{"formula": "orthorhombic La6ZnIn5", "sg": "Cmmm", "xc": "PET-OMat-S (machine-learned potential)", "enthalpy of formation [eV per atom]": -0.48}
{"formula": "tetragonal In4AlN5", "sg": "I-4m2", "case": "C atom occupying a N lattice site (site 3 of 3), 1 in 25", "xc": "r2SCAN", "calculated maximum bandgap in the neighbourhood of the Fermi energy [eV]": 0.358, "calculated HOMO-LUMO gap [eV]": 0.358}
{"formula": "trigonal CdCo2F6", "sg": "P-31m", "case": "(10-10)-oriented surface, 4.5 Å film", "xc": "LDA+U", "net magnetization [μB/atom]": 0.67}
{"formula": "TiIr2In", "sg": "I4/mmm", "case": "neutral In-on-Ti antisite, 32-atom cell", "xc": "PBEsol+DMFT", "maximum PM-phase persistent d-shell moment [Bohr magnetons]": 0.041, "largest instantaneous d-shell magnetic moment [Bohr magnetons]": 1.514}